r2SCAN+rVV10 predicts that the reaction Si-O + H2 → Si-H + H-O of one molecule with one Si-O bond in Hf₂Si₂O₅N₂ (amorphous) (at one 1.66 Å bond picked as typical, with the attacked Si bonded to 2 O and 2 N, and the leaving O to 1 Si and 2 Hf at angles of 92° and 97° to the bond) (remark: this method missed its lab check on reaction energies; a learned potential made the glass; other bonds change too; the search is unsure in glasses with a metal) has an energy of the product minus that of the free molecule plus the empty glass of 1.82 eV.
r2SCAN+rVV10//rev-vdW-DF2 predicts that cyclo[CH(O)CHCHCHCHCH]* decomposition to C₆H₆* and adsorbed atomic oxygen on the (100) surface of rhodium (remark: not checked against measurements) has a reaction energy at infinite separation of the adsorbed species of -1.25 eV.
RPBE//rev-vdW-DF2 gives the dissociation of adsorbed SiFCH₃ into adsorbed SiCH₃ and F on Ni/Si-terminated NiSi(010) (b < a < c setting) (remark: not checked against measurements) a reaction energy at infinite separation of the adsorbed species of -0.37 eV.
rev-vdW-DF2 predicts that CH₃CH₂I* → CH₃CHI* + H* on Ru(0001) precovered with 1.3 hfac nm⁻² (1.59 nm² cell, hfac: hexafluoroacetylacetonate) (remark: not checked against measurements) has a reaction energy at infinite separation of the adsorbed species of -0.23 eV.
rev-vdW-DF2//r2SCAN+rVV10 predicts that the reaction SiCl3* → SiCl2* + Cl* (further dissociation; following Si2Cl6 → SiCl3* + SiCl3*; the grafted Si is bonded to one O of the surface; SiCl3 = trichlorosilyl) on uncovered monoclinic ZrO₂(-111) (1.33 nm² cell) (remark: not checked against measurements) has a reaction energy ΔE of -0.07 eV and an E_rxn to the product, at the best site located of -0.26 eV.
RPBE//rev-vdW-DF2 predicts that IrF₆* + H* → IrF₅* + HF* on Ir(100) (remark: this method puts whole depositions too far uphill) has a reaction energy at infinite separation of the adsorbed species of -1.08 eV.
r2SCAN+rVV10 gives the etch step (*P)2(*PF)GaF → the surface without it + GaF(g) (GaF leaving; once the site has reacted with 1 F2) on clean (110) surface of GaP (1.25 nm² cell) (remark: not checked against measurements) an overall reaction energy to the desorbed products of 3.13 eV and a product desorption energy of 1.18 eV.
rev-vdW-DF2//r2SCAN+rVV10 gives the etch step Br(g) → Br (on the site's own Si), with the surface's Si-Si parted (the first reaction of Br• near the Si-Si chain bond of (*Si)(*SiF)SiF2; once the site has reacted with 1 F2) on Si(110), with one F on each top Si atom (1.25 nm² cell) (remark: not checked against measurements; without the halogen atom's spin-orbit coupling) a reaction energy relative to the separated reactants of -1.64 eV.
optB88-vdW//rev-vdW-DF2 predicts that the decomposition of CH₃I* to CH₃* and I* on the Sc/Si-terminated (010) surface of ScSi indexed with c < a < b (remark: not checked against measurements) has a reaction energy at infinite separation of the adsorbed species of -2.42 eV.
r2SCAN+rVV10//rev-vdW-DF2 gives the reaction Si3H8* → SiH3SiH2SiH2* + H* on Si-terminated Mo3Si(110) precovered with 5.9 I per nm² (1.35 nm² cell) (remark: not checked against measurements; it may split as it lands) a reaction energy at infinite separation of the adsorbed species of 0.46 eV.
RPBE//rev-vdW-DF2 predicts that dissociation of adsorbed cyclo[CH₂CH₂CH₂CH₂CH₂CH₂CHCH] into cyclo[CH₂CH₂CH₂CHCH₂CH₂CHCH]* and H* on Pt(111) (remark: not checked against measurements) has a reaction energy at infinite separation of the adsorbed species of 0.73 eV.
rev-vdW-DF2 predicts that the reaction Al(CH3CH(CH2)CH3)2F* → Al(CH3CH(CH2)CH3)F* + CH3CH(CH2)CH3* on Al-terminated D023-ZrAl3(110) (remark: this method puts whole depositions too far uphill) has a reaction energy at infinite separation of the adsorbed species of -0.15 eV.